Calculated properties

formula & symmetry & case & method & result \\
\hline
orthorhombic Co₂Si & - & (1 0 0) slab, 7.3 Å thick film & DFT-PBE & work function Φ 4.49 eV \\
CoAg & R3̄m, no. 166 & - & WC & near-Fermi-level density of states (DOS, window half-width ≈ 0.4 eV) 1.118 states/eV per atom; spin polarisation of the electronic states near the Fermi level -72.03 %; largest local spin magnetic moment μ_spin 1.718 μ_B \\
HfTiS4 & P2/m & sheet, 1 layer & DFT (LDA) & valence band maximum below the vacuum level 6.23 eV \\
W2Mo2Ge3Si5 & Pm & neutral Si-on-W antisite (next to 4 Ge and 6 Si), 24-atom cell, from the pure elements & DFT-PBEsol & formation enthalpy 4.09 eV \\